formula, space group, case, theory, remark, result
rhombohedral NbFeBiSrO₆, #146, -, DFT-PBEsol, doubtful: the cell is unstable against strain in DFT, elastic stiffness constant C44 51.52 GPa; VRH Poisson's ratio 0.314; longitudinal sound speed in the polycrystalline material 4.862 km/s; polycrystalline shear wave velocity 2.530 km/s; Debye temperature ΘD from the average sound velocity 360.7 K
trigonal Sc₂YO₃, #164, -, MACE-MPA-0 (machine-learned potential), -, elastic stiffness constant C44 86.86 GPa; VRH Poisson's ratio 0.286; longitudinal sound speed in the polycrystalline material 7.592 km/s; polycrystalline shear wave velocity 4.154 km/s; Debye temperature ΘD from the average sound velocity 598.3 K
rhombohedral PbSn₃Lu₄O₁₄, #166, -, MACE-MPA-0 (machine-learned potential), -, elastic stiffness constant C44 105.5 GPa; VRH Poisson's ratio 0.279; longitudinal sound speed in the polycrystalline material 6.004 km/s; polycrystalline shear wave velocity 3.325 km/s; Debye temperature ΘD from the average sound velocity 471.9 K
tetragonal CuAuPd₆, #123, -, DFT-r2SCAN, -, elastic stiffness constant C44 72.09 GPa; VRH Poisson's ratio 0.372; longitudinal sound speed in the polycrystalline material 4.411 km/s; polycrystalline shear wave velocity 1.988 km/s; Debye temperature ΘD from the average sound velocity 271.7 K
hexagonal Rh₃BaGe₂, #191, -, PET-OMAD-S (machine-learned potential), -, elastic stiffness constant C44 74.69 GPa; VRH Poisson's ratio 0.285; longitudinal sound speed in the polycrystalline material 4.921 km/s; polycrystalline shear wave velocity 2.699 km/s; Debye temperature ΘD from the average sound velocity 342.6 K
tetragonal Al₈Ir, #139, -, PET-OMat-S (machine-learned potential), doubtful: the cell is unstable against strain in DFT, elastic stiffness constant C44 16.76 GPa; VRH Poisson's ratio 0.407
rhombohedral Ni₂TiSi₃, #160, -, PET-OMat-S (machine-learned potential), -, elastic stiffness constant C44 61.07 GPa; VRH Poisson's ratio 0.298; longitudinal sound speed in the polycrystalline material 6.960 km/s; polycrystalline shear wave velocity 3.735 km/s; Debye temperature ΘD from the average sound velocity 516.6 K
rhombohedral CdRb₄As₂, #166, -, PET-OMAD-S+D3(BJ) (machine-learned potential), -, elastic stiffness constant C44 5.29 GPa; VRH Poisson's ratio 0.298; longitudinal sound speed in the polycrystalline material 2.711 km/s; polycrystalline shear wave velocity 1.454 km/s; Debye temperature ΘD from the average sound velocity 142.6 K
rhombohedral ZnCd₆S₃Te₄, #160, -, PET-MAD-S 1.6 (machine-learned potential), -, elastic stiffness constant C44 11.16 GPa; VRH Poisson's ratio 0.357; longitudinal sound speed in the polycrystalline material 3.491 km/s; polycrystalline shear wave velocity 1.647 km/s; Debye temperature ΘD from the average sound velocity 178.0 K
tetragonal CuAg₃Co₃Rh, #115, -, PET-OMat-S (machine-learned potential), -, elastic stiffness constant C44 53.29 GPa; VRH Poisson's ratio 0.411
tetragonal Rh₃MoTi₄, #123, -, PET-OMat-S (machine-learned potential), -, elastic stiffness constant C44 50.91 GPa; VRH Poisson's ratio 0.413
tetragonal InPu₂Si, #123, -, PET-OMat-S (machine-learned potential), not the ground state, elastic stiffness constant C44 59.65 GPa; highest Gamma-point phonon wavenumber of the calculated cell 210.3 cm-1; VRH Poisson's ratio 0.347; longitudinal sound speed in the polycrystalline material 2.749 km/s; polycrystalline shear wave velocity 1.330 km/s; Debye temperature ΘD from the average sound velocity 156.7 K
trigonal PbMnTeO₆, #149, -, PET-OMat-S (machine-learned potential), not the ground state, elastic stiffness constant C44 38.24 GPa; VRH Poisson's ratio 0.299; longitudinal sound speed in the polycrystalline material 5.053 km/s; polycrystalline shear wave velocity 2.707 km/s; Debye temperature ΘD from the average sound velocity 372.1 K
Fe3Co3Pt4, P3m1, -, EAM (force field), -, elastic stiffness constant C44 58.65 GPa; VRH Poisson's ratio 0.375; longitudinal sound speed in the polycrystalline material 4.301 km/s; polycrystalline shear wave velocity 1.924 km/s; Debye temperature ΘD from the average sound velocity 277.1 K
rhombohedral In₂B₂P₃Sb, #160, -, PET-MAD-S 1.6 (machine-learned potential), -, elastic stiffness constant C44 32.87 GPa; VRH Poisson's ratio 0.280; Vickers hardness (empirical model) 6.413 GPa; longitudinal sound speed in the polycrystalline material 5.372 km/s; polycrystalline shear wave velocity 2.968 km/s; Debye temperature ΘD from the average sound velocity 362.4 K
trigonal B₄Al₂PSb₅, #156, -, PET-OMAD-S (machine-learned potential), -, elastic stiffness constant C44 41.61 GPa; VRH Poisson's ratio 0.254; Vickers hardness (empirical model) 7.288 GPa; longitudinal sound speed in the polycrystalline material 5.338 km/s; polycrystalline shear wave velocity 3.064 km/s; Debye temperature ΘD from the average sound velocity 374.3 K
Cs3Cu2I, P4/mmm, on the lattice of Cs3Au2I, DFT (LDA), doubtful: this method may have relaxed the cell to another structure than the given one, elastic stiffness constant C44 5.29 GPa
trigonal Al₂WNb₃C₂, #156, -, PET-OMat-S (machine-learned potential), -, elastic stiffness constant C44 122.8 GPa; VRH Poisson's ratio 0.256; longitudinal sound speed in the polycrystalline material 6.286 km/s; polycrystalline shear wave velocity 3.598 km/s; Debye temperature ΘD from the average sound velocity 488.3 K
hexagonal Cu₂PtY₃Mg₃, #189, -, SevenNet-l3i5 (machine-learned potential), -, elastic stiffness constant C44 29.24 GPa; VRH Poisson's ratio 0.383; longitudinal sound speed in the polycrystalline material 3.985 km/s; polycrystalline shear wave velocity 1.737 km/s; Debye temperature ΘD from the average sound velocity 209.9 K
tetragonal RhCo₄Ir₃, #99, -, MACE-MPA-0 (machine-learned potential), -, elastic stiffness constant C44 172.5 GPa; VRH Poisson's ratio 0.280; longitudinal sound speed in the polycrystalline material 5.587 km/s; polycrystalline shear wave velocity 3.089 km/s; Debye temperature ΘD from the average sound velocity 438.1 K
tetragonal ReNi₄, #87, -, PET-OMat-S (machine-learned potential), -, elastic stiffness constant C44 154.3 GPa; VRH Poisson's ratio 0.303; longitudinal sound speed in the polycrystalline material 5.575 km/s; polycrystalline shear wave velocity 2.963 km/s; Debye temperature ΘD from the average sound velocity 437.0 K
Ga4SbN3, P63mc, -, PET-OMat-S (machine-learned potential), -, elastic stiffness constant C44 49.56 GPa; VRH Poisson's ratio 0.378; longitudinal sound speed in the polycrystalline material 4.626 km/s; polycrystalline shear wave velocity 2.049 km/s; Debye temperature ΘD from the average sound velocity 275.7 K
hexagonal AlAu₂Zr, #194, -, MACE-MPA-0 (machine-learned potential), -, elastic stiffness constant C44 54.35 GPa; VRH Poisson's ratio 0.319; longitudinal sound speed in the polycrystalline material 4.275 km/s; polycrystalline shear wave velocity 2.204 km/s; Debye temperature ΘD from the average sound velocity 276.9 K
trigonal TiZr₃As₄, #156, -, SevenNet-l3i5 (machine-learned potential), -, elastic stiffness constant C44 83.78 GPa; VRH Poisson's ratio 0.308; longitudinal sound speed in the polycrystalline material 5.267 km/s; polycrystalline shear wave velocity 2.772 km/s; Debye temperature ΘD from the average sound velocity 340.2 K